Computed values

Calculations on Cs6AgSn8 in R-3 with r²SCAN+rVV10 yield a formation enthalpy of -0.31 eV per atom.

Calculations on trigonal LiCaCu₂As₂ in P3̄m1 with anisotropic Eliashberg theory in PBEsol yield a superconducting transition temperature from anisotropic Eliashberg theory of 0.0 K.

With HSE, we obtain for orthorhombic ZnGa₂SnP₄ in Pmm2 a formation enthalpy of -0.35 eV per atom.

Calculations on tetragonal BeZn₂P₂ in P4₂/nmc (temperature: 300) with PET-MAD, anharmonic (SCPH), on a structure that the potential relaxed and DFT didn't yield a lowest static phonon frequency in the supercell at room temperature (SCPH, machine-learned potential) of -45 cm-1, a static frequency of the softest cell-doubling mode at room temperature (SCPH, machine-learned potential) of -39 cm-1, a lowest static optical phonon frequency at Γ, if that mode is polar (SCPH, ML potential, 300 K) of -45 cm-1 and a SCPH anharmonicity parameter σ at room temperature with quantum nuclear motion, using a machine-learning interatomic potential of 0.32.

With GGA-PBE, we obtain for hexagonal Pd₆BTe₂ in P6̄2m a total magnetic moment per atom of 0.00 Bohr magnetons per atom.

Calculations on BaSeO4 in I41/a (temperature: 300) with Boltzmann equation in r²SCAN yield an orientationally averaged κ_lat at room temperature from r2SCAN of 1.35 W/m·K, a smallest principal value of the lattice thermal conductivity tensor at room temperature from the Boltzmann transport equation with r²SCAN of 1.13 W/m·K, an anisotropy factor κ_lat(max)/κ_lat(min) at room temperature from the BTE with the r2SCAN meta-GGA of 1.30, a mean relative phonon linewidth at room temperature (BTE, r2SCAN) of 4.7 % and a proportion of κL due to wave-like phonon tunnelling at room temperature (Boltzmann equation, r2SCAN) of 21 %.

With r²SCAN, we obtain for monoclinic Ba₂AuO₃ in C2/m a formation enthalpy of -2.08 eV per atom.

Calculations on triclinic Bi₄Re₂O₁₃ in P1̄ with r²SCAN+rVV10 yield a total magnetic moment per atom of 0.00 Bohr magnetons per atom.

With r²SCAN with independent particles and HSE06's gap, where absorption reaches 1 per μm, we obtain for Na2SnI4 in P-1 (gap: HSE06, wavelength: 589, thickness: 500) (remark: by direct transitions alone, 0.03 eV above the indirect gap) a photon energy at which the absorption coefficient reaches 1 μm⁻¹ of 2.45 eV.

With r²SCAN+rVV10, we obtain for cubic Li₂CaHg in Fm3̄m a calculated electronic band gap of 0.00 eV.

With GGA-PBEsol, we obtain for BaAuSn3 in I4mm an intrinsic resistivity at 300 K of 20.3 μΩ-cm.

Calculations on trigonal Al₂TeO₆ in P3̄1m with r²SCAN yield a volume of 9.3 Å³ per atom.